compound; symmetry; system; functional; result
tetragonal PbVO₃; -; collinear AFM, moments changing sign from one (100) plane to the next; PBE+D3(BJ); "density 7.430 g/cm³; mean distance to the nearest neighbour 1.941 Å"
Ti₂CN; P4/mmm, tetragonal; +1.5% (100) biaxial strain; GFN1-xTB (tight binding); "energy relative to the unstrained cell 6.447 meV/atom; mean in-plane stress, positive in tension 6.473 GPa"